Formula & Space group & System & Functional & Remark & Result \\
\hline
Mg$_{14}$Rh$_{6}$IrCu$_{21}$ & R$\bar{3}$ & - & r2SCAN meta-GGA & - & net magnetic moment μ 0.00 μB/atom \\
PbCd$_{3}$Si$_{2}$O$_{9}$ & P2$_{1}$/c & - & r2SCAN meta-GGA & - & computed band gap 1.63 eV \\
MnAl$_{5}$F$_{18}$ & P$\bar{1}$ & - & r²SCAN0 & - & cell volume per atom 11.5 A^3/atom \\
CaTe & P6$_{3}$/mmc & - & r²SCAN+rVV10 & - & shear modulus μ 26 GPa; E-modulus 66 GPa \\
Rb$_{3}$IrO$_{5}$ & Cmcm & - & r2SCAN meta-GGA & - & saturation magnetic polarisation J$_{s}$ 0.00 T; energy change from FM to the most stable non-FM ordering -8 meV per magnetic atom \\
Ca3Cr2O8 & R-3c & - & r2SCAN meta-GGA & - & formation energy from the elements -2.67 eV per atom \\
Ti6Ni17Ge4Si3 & I4mm & - & r2SCAN meta-GGA & - & net magnetic moment μ 0.00 μB/atom \\
Zr15WO9N16 & P1 & - & r2SCAN meta-GGA & - & density 6.13 g/cm3; energy of cohesion 7.10 eV per atom \\
In$_{3}$Te$_{2}$Se & I4/mmm & (112)-oriented surface & r²SCAN+rVV10 & - & surface energy per unit area 0.40 J/m2 \\
CoMoN$_{2}$ & P6$_{3}$/mmc & (10$\bar{1}$2)-oriented surface & r2SCAN meta-GGA & perhaps lowered by a distortion & surface energy per unit area 2.35 J/m2 \\
PtTl & P63/mmc & (11-20) surface, sites: 2 & RPA, on RPBE's structures & - & RPA adsorption energy of H -0.64 eV; RPA adsorption energy of CO -1.25 eV; RPA adsorption energy of H relative to that of CO 0.61 eV \\
K$_{2}$MgNiSi$_{2}$O$_{7}$ & P312 & - & r²SCAN+U & - & compression modulus 131 GPa \\
Ti2TaO2N & P3121 & (20-21) surface & r2SCAN meta-GGA & - & vacuum work function 3.80 eV \\
Y$_{7}$InN$_{7}$ & I4/mmm & - & r2SCAN meta-GGA & - & degree of elongation of the equilibrium particle shape 1; equilibrium crystal shape (ECS) flatness 5.87; area fraction of the dominant facet family in the Wulff shape 74 %; weighted surface energy γ̄ (Wulff shape) 0.40 J/m2; formation energy ΔE$_{f}$ for a 5 nm crystallite -1.705 eV per atom; ECS sphericity 0.56 \\
InSbF$_{6}$ & R$\bar{3}$ & - & HSE06 hybrid DFT & - & computed band gap 4.55 eV \\
Bi$_{3}$InSe$_{6}$ & R3m & - & HSE06+D3 & - & cell volume per atom 26.4 A^3/atom \\
Mo3Au2N2 & P-3m1 & - & r2SCAN meta-GGA & - & computed band gap 0.00 eV \\
Sc$_{2}$Hf$_{7}$N$_{10}$ & C2/m & - & r2SCAN meta-GGA & - & formation energy from the elements -2.01 eV per atom \\
Li$_{5}$TaO$_{5}$ & C2/m & - & HSE06 hybrid DFT & - & computed band gap 5.40 eV \\
Sc$_{2}$GeTe & R$\bar{3}$m & - & r2SCAN meta-GGA & - & formation energy from the elements -1.18 eV per atom \\
FeAlN & P4/mmm & - & r2SCAN meta-GGA & the magnetic order is undecided & net magnetic moment μ 0.89 μB/atom \\
MnAl & C2/m & - & r2SCAN meta-GGA & - & net magnetic moment μ 0.00 μB/atom \\
ordered Ti$_{3}$Ge$_{0.5}$Si$_{0.5}$ & P$\bar{4}$ & - & r2SCAN meta-GGA & - & computed band gap 0.00 eV \\
Dy15Mg2I15Cl32 & P1 & - & optB86b-vdW & 4f levels left out & computed band gap 2.12 eV \\